## a free-standing (101) film of 5 cation layers cut from tetragonal (P42/nmc) HfO2, indexed on a 3.6 × 3.6 × 5.2 Å cell, in-plane lattice relaxed, with areas as cut, bare
r2SCAN+rVV10 results
remark: not checked against measurements; the film left that phase as it relaxed, and what it became depends on the search
mean cation Bader charge in cation layer 1 (counted from the surface, mean of both faces): 2.64 e
mean cation Bader charge in cation layer 2 (counted from the surface, mean of both faces): 2.64 e
mean cation Bader charge in cation layer 3 (counted from the surface, mean of both faces): 2.64 e

## free-standing ZrO2 slab (parent phase: monoclinic P21/c, orientation: (001), cation layers: 6), clean surface
r2SCAN+rVV10 results
remark: not checked against measurements
mean cation Bader charge in cation layer 1 (counted from the surface, mean of both faces): 2.60 e
mean cation Bader charge in cation layer 2 (counted from the surface, mean of both faces): 2.67 e
mean cation Bader charge in cation layer 3 (counted from the surface, mean of both faces): 2.67 e

## isolated TiO2(100) slab of 6 cation planes built from the α-PbO2-like Pbcn phase, orientation given in the axes of a 4.5 × 5.5 × 4.9 Å cell, both faces clean
r2SCAN+rVV10 results
remark: not checked against measurements
mean cation Bader charge in cation layer 1 (counted from the surface, mean of both faces): 2.24 e
mean cation Bader charge in cation layer 2 (counted from the surface, mean of both faces): 2.35 e
mean cation Bader charge in cation layer 3 (counted from the surface, mean of both faces): 2.35 e

## free-standing Hf0.5Zr0.5O2 slab (parent phase: monoclinic P21/c, orientation: (010), cation layers: 3), Hf/Zr/Hf/Zr plane sequence, bare faces
r2SCAN+rVV10 results
remark: not checked against measurements; it may have no barrier to the lower form; only metastable
mean cation Bader charge in cation layer 1 (counted from the face with the higher vacuum level): 2.58 e
mean cation Bader charge in cation layer 2 (counted from the face with the higher vacuum level): 2.65 e
mean cation Bader charge in cation layer 3 (counted from the face with the higher vacuum level): 2.58 e